DFT results

harmonic transition-state theory on r2SCAN+rVV10//rev-vdW-DF2 predicts that cyclo[C(O)CHCHCHCHCH]_ad → CHCHCHCHCHCO_ad on the (100) surface of Rh (remark: the same calculation in rev-vdW-DF2 missed its lab check on barriers) has a log10 of the forward rate constant in s⁻¹ (200 °C) of 1.2, a log10 of the forward rate constant in s⁻¹ (300 °C) of 3.3, a log10 of the forward rate constant in s⁻¹ (400 °C) of 4.8 and a log10 of the backward rate constant in s⁻¹ (300 °C) of 4.5.